- Cs2Y2ZrSe6 (C2/m): r2SCAN+rVV10 linear pressure coefficient of Eg -59.5 meV/GPa, computed hydrostatic deformation potential of the gap (dE_g/dlnV) 2.01 eV, computed direct band gap deformation potential ∂Eg,dir/∂ln V 0.53 eV, bulk modulus B 33.8 GPa
- Sr2Cu(PO4)2 (C2/m): r2SCAN mean Bader atomic volume of strontium 17.1 Å³, mean Bader atomic volume of copper 13.4 Å³, mean Bader atomic volume of phosphorus 2.8 Å³, mean Bader atomic volume of oxygen 15.8 Å³
- K2Sr2PuO6 (C2/m): r2SCAN+U formation enthalpy -2.64 eV atom⁻¹
- Hf3Ni2CuAl3 (P-62m): r2SCAN C11 246 GPa, C12 63.2 GPa, C13 148 GPa, C33 152 GPa, C44 119 GPa
- Mn6AlSi (P4/mmm): r2SCAN NN Mn–Al separation 2.61 Å, first-neighbor distance r(Mn–Mn) 2.61 Å, NN Mn–Si separation 2.61 Å
- Nb2IrB2 (Immm): r2SCAN bare conduction-electron plasma energy Ep 4.46 eV, lowest of the three principal unscreened plasma energies 3.77 eV, lowest plasmon energy 22.52 eV, solar-weighted absorptance of an optically thick sample 40 %, fraction of daylight transmitted by a 10-nm-thick film 20 %, bandwidth of hyperbolic dispersion 0.00 eV
- Tl2InVBr6 (P-1): r2SCAN+U+rVV10 ΔE_hull 117 meV/atom, volumetric mass density 5.47 g cm⁻³, DFT+SOC formation energy -0.880 eV atom⁻¹
- YPt2Al3 (C2/m): r2SCAN bandwidth of hyperbolic dispersion 0.00 eV, absorptive part ε2 of the interband dielectric function averaged from 800 to 2500 nm 45
- ZrTi2Rh2In3 (Amm2): r2SCAN average volume per atom 18.4 A^3/atom
- Hf2Ir2Al (Immm): r2SCAN wavelength of the dip in R(λ) 520 nm, reflectance at the dip 35 %
- Cs3CrH6 (Fm-3m): r2SCAN electron density-of-states effective mass 1.3 m₀, effective density of states at the conduction band edge at room temperature 3.5e+19 cm⁻³, energy offset of the next same-spin conduction band 0.53 eV, hole DOS effective mass 41 m₀, Nv at room temperature 6.7e+21 cm⁻³, energy offset ΔE to the next same-spin valence band 0.00 eV
- Sr3Fe2PdO9 (P-3m1): r2SCAN+U fractional change in magnetic moment per fractional change in volume 0.45, bulk modulus B 158 GPa